Calculated properties

Within PBEsol, InScY2Na4S8 in C2/m (ε_biax = +3% in the (100) plane) is found to have a calculated smallest direct gap of 1.071 eV.